With r2SCAN+rVV10, we obtain for the (100) surface of BaSe<sub>3</sub> (space group P-42<sub>1</sub>m) (Se-terminated, with BaSe beneath, from the bulk band edges) an E<sub>vac</sub> − E<sub>VBM</sub> of 5.63 eV.
With r²SCAN, we obtain for the (11-20) surface of Sc6WO12 (space group R-3) (ending in Sc over O, O, Sc and O, from the bulk band edges) an E<sub>vac</sub> − E<sub>VBM</sub> of 5.30 eV.
Calculations on the (110) surface of Mg<sub>4</sub>B<sub>6</sub>O<sub>13</sub> (space group I-43m) (terminated by half a plane of B, with 2 O beneath, from the bulk band edges) with HSE yield an E<sub>vac</sub> − E<sub>VBM</sub> of 8.64 eV.
Calculations on the (011) surface of Ca2P2Se6 (space group P21/c) (ending in CaSe over Se, from the bulk band edges) with r²SCAN yield an E<sub>vac</sub> − E<sub>VBM</sub> of 5.77 eV.